DFT results

C2GeSi5 (space group Cm), (010) surface, 10.6 Å film
functional: PBE
mean distance to the closest neighbouring atom: 1.908 Å
slab thickness between the outermost nuclei: 9.711 Å
minimum interatomic distance: 1.533 Å

Zr2PbSi (space group Pmn21), (100) surface, 6.0 Å film
functional: PBE
mean distance to the closest neighbouring atom: 2.789 Å
slab thickness between the outermost nuclei: 4.757 Å
minimum interatomic distance: 2.697 Å

CaFe2P2(101) slab (space group I4/mmm, No. 139), 3.6 Å slab
functional: PBE
remark: doubtful
mean distance to the closest neighbouring atom: 2.308 Å
slab thickness between the outermost nuclei: 2.579 Å
minimum interatomic distance: 2.147 Å

Ti2STeSe2, free-standing 2D crystal
functional: LDA
mean distance to the closest neighbouring atom: 2.491 Å
thickness excluding van der Waals radii: 3.734 Å
cell parameter a: 6.905 Å
b-axis lattice constant: 11.72 Å
average distance from Se to its 3 nearest neighbors: 2.517 Å
average distance from Te to its 3 nearest neighbors: 2.717 Å

Rh2CdSn(110) slab (space group Fm-3m, No. 225), 6.8 Å slab
functional: PBEsol
mean distance to the closest neighbouring atom: 2.699 Å
slab thickness between the outermost nuclei: 4.999 Å
minimum interatomic distance: 2.635 Å

W2MoS5Te (space group Cm, No. 8), free-standing 2D crystal, 1 ML
functional: PBE+D3(BJ)
mean distance to the closest neighbouring atom: 2.437 Å
thickness excluding van der Waals radii: 3.580 Å
cell parameter a: 3.217 Å
b-axis lattice constant: 16.60 Å

AlTaO4(001) slab (space group P2/c, No. 13), 7.3 Å slab
functional: r2SCAN
mean distance to the closest neighbouring atom: 1.860 Å
slab thickness between the outermost nuclei: 6.526 Å
minimum interatomic distance: 1.828 Å

NbFe6Ge6(10-11) slab (space group P6/mmm, No. 191), 3.8 Å slab
functional: PBE
mean distance to the closest neighbouring atom: 2.407 Å
slab thickness between the outermost nuclei: 4.415 Å
minimum interatomic distance: 2.356 Å